Computed values

Formula & System & Functional & Remark & Result \\
\hline
elementary step SiHF2* + * → SiF2* + H* on tetragonal WSi2(112) with Si termination & - & rev-vdW-DF2 & not checked against measurements & reaction energy relative to isolated adsorbed species, without coadsorbate interactions -0.26 eV \\
conversion of adsorbed RhCl(PF3)2 and adsorbed AlCl2 into adsorbed Rh(PF3)2 and adsorbed AlCl3 on Al/Rh-terminated RhAl(110) & - & harmonic transition-state theory on rev-vdW-DF2 & this method missed its lab check on barriers; a lower minimum lies just before the saddle & log10(kf/s⁻¹) at 200 °C, per site at unit coverages 13.0; log10(kf/s⁻¹) at 300 °C, per site at unit coverages 13.0; log10(kf/s⁻¹) at 400 °C, per site at unit coverages 12.9 \\
Mo(321) with adsorbed cyclo-CCCH(O)CHCHCH & - & rev-vdW-DF2 & - & Bader net charge Q_ads -2.23 e; ΔΦ (after minus before adsorption) at one adsorbate per 1.11 nm² -0.37 eV; highest harmonic vibrational frequency of the adsorbate 3053 1/cm \\
wurtzite AlN co-doped with Zn (16.7% of cation sites) and Hf (16.7% of cation sites) & zero stress, single Al32Zn8Hf8N48 SQS, homogeneous polarization switching via the nonpolar h-BN-like phase & HSE06 on r²SCAN+rVV10 geometries & not checked against measurements & polarisation switching barrier 160.0 meV per formula unit \\
gas-phase dissociation Ru(dmpd)2⁺ → Ru(dmpd)⁺ + dmpd & dmpd: 2,4-dimethylpentadienyl & ωB97M-V//ωB97X-D3(BJ) & not checked against measurements & energy change on dissociation at 0 K 3.89 eV \\
the reaction AlH(hfac)* → Al(hfac)* + H* on Al-terminated θ-CuAl2(001) & hfac: hexafluoroacetylacetonate & RPBE//rev-vdW-DF2 & the saddle has no imaginary mode on a rigid slab & activation barrier relative to the adsorbed reactant 0.81 eV \\
solid Mo(C12H21N2)2(NtBu)O (C12H21N2 has SMILES Cc1c(C(C)(C)C)n[n-]c1C(C)(C)C) & molecular solid crystallizing in P-1, primitive cell containing 4 formula units & rev-vdW-DF2 & - & D_calc 1.253 g/cm^3 \\
rock-salt SbSn & r2SCAN-relaxed structure & LAK + Boltzmann transport with a constant mean free path & the same calculation in r2SCAN missed its lab check; without dispersion, so weakly bound layers or chains may lie too far apart & normal Hall coefficient at 295 K (low field, negative for n-type conduction) -1.67 ×10⁻¹⁰ m³/C \\
the gas-phase dissociative ionization e⁻ + CH2CN → CN⁺ + CH2 + 2 e⁻ & parent molecule: cyanomethyl radical & PBE0-D3(BJ)//ωB97X-D3(BJ) & not checked against measurements & reaction threshold energy from thermochemistry at 0 K 20.04 eV \\
free-standing (112)-oriented anatase TiO2 film (I41/amd, 3 cation layers thick) & adsorbate-free & one-shot HSE06 on r²SCAN+rVV10 orbitals and geometries & not checked against measurements; these methods wrongly put other TiO2 phases below rutile & ΔE vs. bulk rutile (P42/mnm) 410.6 meV per cation; E_bulk(parent crystal) − E_bulk(rutile, P42/mnm) -90.5 meV per cation \\
stepped H-terminated 4H-SiC(000-1) surface with bilayer-high steps & reaction CH3(g) + H* → CH4(g) (abstraction by a radical) at a surface Si atom at a step's edge, in-plane supercell area 2.62 nm² & RPBE//r²SCAN+rVV10 & r2SCAN+rVV10 missed its lab check on barriers & activation energy from the adsorbed state 0.17 eV; TS energy vs. separated reactants 0.25 eV; backward barrier from the adsorbed products 1.16 eV; Ea,overall incl. desorption (largest energy increase from any state to a later one) 0.25 eV \\
gaseous Ir(acac)2 & name: bis(acetylacetonato)iridium & B2GP-PLYP-D3(BJ)//ωB97X-D3(BJ) & not checked against measurements & first vertical ionization energy 7.09 eV; first adiabatic ionization energy 6.95 eV; electron affinity (vertical) 1.31 eV; electron affinity (adiabatic) 1.30 eV; anion vertical detachment energy 1.40 eV \\